α-cristobalite SiO2(101) with 4.9 single silanols per nm², MoO2Cl2 adsorbed on a full inhibitor layer of (dimethylamino)trimethylsilane (bound by SiMe3(NMe2) + H* → SiC3H9* + C2H7N; 2.5 per nm²), less one molecule per cell,, 1.63 nm² cell, gas at 10 Pa | transition-state theory on r2SCAN+rVV10 (remark: not checked against measurements; with estimated vibrations) | common logarithm of the fraction of sites occupied by the intact molecule at equilibrium at 400 °C, disregarding reactions: -8.2